Computed values

pristine MgO(100), N atom (bonded to 2 C and Hf) of intact adsorbed Hf(NEtMe)4, coverage = 0.71/nm2
functional: r2SCAN+rVV10
bonded N–C distance: 1.45 Å
bonded N–Hf distance: 2.10 Å
height above the topmost non-hydrogen atom of the adsorbate-free surface: 4.7 Å

bare Ir(111), N atom (bonded to C and W) of intact adsorbed W(NtBu)2(NMe2)2, coverage 0.63 per nm²
functional: r2SCAN+rVV10
bonded N–C distance: 1.44 Å
bonded N–W distance: 1.77 Å
height above the topmost non-hydrogen atom of the adsorbate-free surface: 4.0 Å